| Compound | Symmetry | Theory | Formation energy [eV/atom] |
|---|---|---|---|
| ZnHgSeTe | R3m | GGA-PBE | -0.32 |